RhPt2Cu (space group Pmmm) | SevenNet-0 (machine-learned potential) (remark: without LO-TO splitting) | highest-frequency Γ mode without LO–TO splitting: 175 1/cm
AgPd$_{2}$Sn$_{2}$ (space group P$\bar{3}$m1) | BEEF-vdW (remark: without LO-TO splitting) | highest-frequency Γ mode without LO–TO splitting: 166 1/cm
AgAlY (space group P6$_{3}$/mmc) | MACE-MPA-0 (machine-learned potential) (remark: without LO-TO splitting) | highest-frequency Γ mode without LO–TO splitting: 255 1/cm
Cd$_{7}$Se$_{5}$Te$_{2}$ (space group R$\bar{3}$m) | r²SCAN (remark: without LO-TO splitting) | highest-frequency Γ mode without LO–TO splitting: 165 1/cm